First-principles data

* clean TiN(100) surface, reaction EtI → C2H4I* + H* (by C-H scission, with the H going to the surface's N; EtI = iodoethane), cell footprint 1.16 nm²: RPBE//r2SCAN+rVV10 (remark: r2SCAN+rVV10 missed its lab check on barriers; a lower path may exist) ETS − EIS, with the adsorbed state as initial state (IS) 1.36 eV, saddle-point energy relative to the isolated reactants 1.55 eV
* hydroxylated m-HfO2(-111) (2.3 terminal OH/nm², 2.3 bridging OH/nm²), reaction Ru(dmbd)(CO)3 → Ru(dmbd)(CO)2* + CO (Ru(dmbd)(CO)3 = tricarbonyl(2,3-dimethylbutadiene)ruthenium), cell footprint 1.31 nm²: r2SCAN+rVV10 (remark: this method missed its lab check on barriers) ETS − EIS, with the adsorbed state as initial state (IS) 1.55 eV, saddle-point energy relative to the isolated reactants 0.42 eV
* SiO2 (amorphous, dried, strained exposed Si, 1.4 free OH/nm²), reaction O-H* + Hf(MeCp)2Me(OMe) → O-Hf(MeCp)2(OMe)* + CH4 (Hf(MeCp)2Me(OMe) = methoxo(methyl)bis(methylcyclopentadienyl)hafnium), cell footprint 1.45 nm²: HSE06-D3(BJ)//r2SCAN+rVV10 (remark: r2SCAN+rVV10 missed its lab check on barriers; one patch of a glass that a learned potential made; the slab has a lower form) ETS − EIS, with the adsorbed state as initial state (IS) 1.79 eV, saddle-point energy relative to the isolated reactants -0.44 eV